Hg2Ge2As3P [C2] was studied in r2SCAN, where its average volume per atom equals 24.6 Å3/atom.